DFT results

Within DD-RSH-CAM, a substitutional Re impurity at the Ga site in ordered Ga0.125Al0.875N (Cm) (alloy with ordered site occupancies) (remark: spin-orbit coupling matters here, and is left out; less sure for a partly filled d or f shell) is found to have a trap level Et − Ev (+4/+3) of 0.41 eV, a trap depth Ec − Et (+4/+3) of 5.57 eV, a trap level Et − Ev (+3/+2) of 0.86 eV, a trap depth Ec − Et (+3/+2) of 5.12 eV, a trap level Et − Ev (+2/+1) of 2.82 eV and a trap depth Ec − Et (+2/+1) of 3.17 eV.

Within r2SCAN+rVV10, a surface O atom (bonded to 2 Hf, and to B of the adsorbate; 0.2 Å below the adsorbate-free surface's top heavy atom) beside reacted B2H6 (rearranged) on monoclinic HfO2(001) hydroxylated to 7.6 bridged OH groups/nm² (at a coverage of 0.95/nm²) (remark: other products may be lower) is found to have a minimum O–Hf bond length of 2.06 angstrom, a longest O-Hf bond distance of 2.10 angstrom and a length of the O-B bond to the adsorbed species of 1.46 angstrom.

An O vacancy holding one H (charge 0; as H on metal; the missing O was bonded to 4 In; nearest metals In at 2.2 Å, In at 2.3 Å, In at 2.6 Å, In at 2.7 Å and Ga at 3.6 Å) in low-density amorphous InGaZnO4 (5.53 g/cm³) was studied in LAK on r2SCAN geometries (remark: not checked against measurements; a learned potential made the glass; this form is never the stable one in HSE06), where its standard deviation of the complete electron paramagnetic resonance line shape from hyperfine coupling to indium, gallium and hydrogen nuclei equals 667.3 mT, its square root of the second central moment of the full EPR spectrum due to In, Ga and H hyperfine interactions without the nucleus contributing most equals 29.1 mT and its participation ratio P of the spin distribution (~170-atom cell, whole cell = 1) equals 0.027.

The (5 3 -1) surface of Rh (rhodium) (Fm-3m) (miscut from (110), without reconstruction) was studied in RPBE on rescaled PBEsol geometries (remark: not checked against measurements), where its vacuum work function equals 4.45 eV.

Within ωB97M-V//r2SCAN+rVV10, the etch step (*F)(*S)(*SH)ZnF → the surface without it + ZnF2(g) (ZnF2 leaving; once the site has reacted with 2 HF) on zinc blende ZnS(110), unpassivated (1.22 nm² surface cell) (remark: not checked against measurements) is found to have a ΔE_rxn including desorption of the products of 1.55 eV.

Within LAK on r2SCAN geometries, a Zn atom (bonded to 3 O; to 4 O without the defect; 2.83 Å from the defect) at an O vacancy holding one H (charge +1; as H on metal; the missing O was bonded to 1 Ga and 3 Zn; nearest metals Ga at 1.8 Å, Zn at 2.1 Å, Zn at 2.6 Å, Zn at 2.8 Å and Ga at 3.2 Å) in amorphous Ga-Zn-O with Ga:Zn = 1:5 (remark: such values missed their lab check; a learned potential made the glass) is found to have an electric quadrupole interaction constant C_Q(⁶⁷Zn) of 60.0 MHz.

Within PBE0-D3(BJ)//ωB97X-D3(BJ), the reactant complex of the gas-phase abstraction Ir(Me-amd)(CO)2 + H → Ir(CH3NC(CH3)NCH2)(CO)2 + H2 (doublet; Me-amd: N,N'-dimethylacetamidinate) (remark: not checked against measurements) is found to have an enthalpy minus the summed enthalpies of the isolated reactants, all at 298 K of -137.4 kJ mol⁻¹.

Within DFT-HSE06, Nb on Zn's site in Zn4SeS3 (P-43m) (an ordered alloy) (remark: a charge may not be stable) is found to have a highest stable charge state of 3 e.